Computed values

According to PET-OMAD-S (machine-learned potential), Zr3Mo3C4 (space group C2) has an arithmetic mean of the Voigt and Reuss shear moduli of 105.5 GPa, an E_VRH of 273.4 GPa, a VRH Poisson's ratio of 0.295, a longitudinal sound speed in the polycrystalline material of 6.847 km/s, a polycrystalline transverse sound velocity of 3.689 km/s and a Debye temperature derived from elastic moduli of 520.7 K.

Experiment gives unstrained BaO (rocksalt, Fm-3m) a band gap of 4.0 eV. At the HSE06 level, NiAs-type BaO (space group P63/mmc) (-1.2% uniaxial strain along [1-100]) shows a calculated bandgap energy of 3.81 eV.

According to r²SCAN+D3(BJ), NaLi3HfS4 (space group P-43m) has a direction-averaged optical dielectric constant of 3.265, a zero-frequency electronic refractive index (directional average) of 1.807 and a birefringence n∥ − n⊥ relative to the optic axis of 0.000.

At the rVV10 level, CdPbSSe (space group P-6m2) shows a formation energy of -0.56 eV per atom.

According to PBEsol+D3(BJ), CsRb2KS2 (space group P-4m2) has a mean atomic volume of 35.8 Å^3/atom.

According to LAK, Ba2ScFeO6 (space group Fm-3m) (remark: not the ground state) has an electron effective mass m* of 0.63 m₀.

According to r²SCAN+D3(BJ)-ATM, BaSr2CaS4 (space group P2/m) has a formation energy of -2.50 eV per atom.

At the PBEsol level, Ba3SrAg4Se6 (space group Cm) ((100) plane strained biaxially by -1%) (remark: without LO-TO splitting) shows a highest optical phonon frequency at Γ of 178 cm⁻¹.